Simulation summary

We ran RPBE//rev-vdW-DF2 on CH2CHC(ads) → CHCHC(ads) + H(ads) on the Mo(110) surface and found that its activation barrier from the adsorbed reactant is 0.44 eV.